Calculated properties

When a film with its surfaces parallel to the (10-10) planes of YAgSn (thickness ~8 Å, Au replacing the outermost Ag atoms) is calculated with HSE06 hybrid DFT, the work function is 4.7 eV.
We ran HSE06 hybrid DFT on the tetragonal Ti2TaGe2 (100) surface [P4/mbm, #127] (13.5 Å thick layer) and found that its density of states within about 0.2 eV of the Fermi level is 0.534 states/eV per atom.
When Br substituting for Se (site 1 of 4) in GeBi4Se7 [P-3m1] (1 in 21) is calculated with DFT-LDA, the calculated widest gap near the Fermi level is 0.289 eV and the calculated gap between filled and empty levels is 0.000 eV.
We ran DFT (PBEsol) on the hexagonal Hf3Rh2NiGa3 (10-10) surface [P-62m, #189] (12.3 Å thick layer) and found that its work function is 4.1 eV.
When a Si_W× center in trigonal NbWSiC3 [P3m1, #156] (supercell size: 24 atoms) is calculated with DFT-LDA, the density of states within about 0.4 eV of the Fermi level is 0.380 states/eV per atom.
When the tetragonal IrPdZnSn (100) surface [I-4m2, #119] (8.3 Å thick layer) is calculated with HSE06 hybrid DFT (remark: doubtful), the density of states within about 0.2 eV of the Fermi level is 0.344 states/eV per atom.
When a (101) film of Rh5Al (about 11 Å thick ({331} on the underlying cubic axes)) is calculated with DFT (PBEsol), the density of states within about 0.2 eV of the Fermi level is 1.244 states/eV per atom.
When an As_Se center (site 2 of 2) in trigonal Cd3SSe2 [P31m, #157] (1/12 substitution) is calculated with r2SCAN meta-GGA (remark: doubtful), the net spin moment of the cell is 0.238 μB and the largest spin moment on one atom is 0.051 μB.